First-principles data

| compound | symmetry | system | theory | result |
|---|---|---|---|---|
| MnGe | P4/mmm | (112) surface | r2SCAN | work function 4.22 eV |
| Fe₂MgY | P6₃/mmc, no. 194 | - | r2SCAN | volume 19.3 Å³/atom |
| RuSbTc₅ | P-1, no. 2 | - | r2SCAN | formation energy 0.02 eV/atom |
| BaTiO | P4/nmm | - | r2SCAN | largest atomic moment 0.52 μB; magnetisation 0.00 T; size of the spin polarisation at Fermi level 0.00 %; lead of parallel spins over the best other order -55 meV per magnetic atom |
| FeMo₃O₆ | Pc, no. 7 | start: HSE06 | DFT (HSE06) | band gap of the HSE06 run from which G0W0 starts 1.45 eV |
| NiO₅Sr₃ | P4/mmm, no. 123 | - | r2SCAN+U | formation energy -2.36 eV/atom |
| FeCoB | Ima2 | - | r2SCAN | density 7.85 g/cm³; cohesive energy 5.43 eV/atom; states at Fermi level 0.485 per eV per atom |
| Ga₃Ge₃Mn₁₀ | P-62m, no. 189 | - | PBEsol | density 7.75 g/cm³; energy above competing phases 115 meV/atom; states at Fermi level 0.69 per eV per atom |
| BeO₅Zr₂ | P2₁/c, no. 14 | - | r2SCAN | magnetic moment 0.00 μB/atom |
| GeSi | R-3m, no. 166 | - | r2SCAN+rVV10 | bulk modulus 86 GPa |
| In2Ge3O2 | P-421m | - | r2SCAN | density 5.42 g/cm³; cohesive energy 4.02 eV/atom |
| Al₅MnTi₂ | P4/mmm, no. 123 | - | PBEsol | bulk modulus 122 GPa |